DFT results

formula; symmetry; theory; formation enthalpy [eV per atom]
thallium tetrafluoroaluminate; P4/mmm, #123; DFT-r2SCAN; -3.25
Zn3SiO5; R3m; DFT-r2SCAN; -1.97
Rb₄Au₃; I4̄3d, #220; DFT-r2SCAN; -0.26
CsInSiF₆; P3m1, #156; r2SCAN+rVV10; -3.12